Compound; Space group; Theory; Result
tetragonal Sc2HfZnN; P4/mmm, tetragonal; PET-OMat-S (machine-learned potential); "Voigt–Reuss–Hill shear modulus 86.97 GPa; E_Hill 209.9 GPa; second-order elastic constant C11 233.1 GPa; second-order elastic constant C12 45.19 GPa; second-order elastic constant C13 58.93 GPa; second-order elastic constant C33 287.9 GPa"
tetragonal Cd4ZnSeTe4; I-4m2, tetragonal; HSE06; calculated minimum direct band gap 1.469 eV